Calculated properties

formula	symmetry	theory	mean plasma frequency [eV]
La4Pt2Au	C2/c	r²SCAN, from the Fermi surface	2.21
YCoAl2	Cmcm	r²SCAN, from the Fermi surface	3.63
Th2AlH5	I4/mcm	r²SCAN+rVV10, from the Fermi surface	2.38
perovskite NaMoO3	-	r²SCAN, from the Fermi surface	5.21
KLaMo2O6	Fm-3m	r²SCAN, from the Fermi surface	3.35
Hf2TiSb	I-4	r²SCAN, from the Fermi surface	1.38
Sc2Cu2In	P4/mbm	r²SCAN, from the Fermi surface	3.99
Zr3Ru3SiAs2	P-62m	r²SCAN, from the Fermi surface	3.40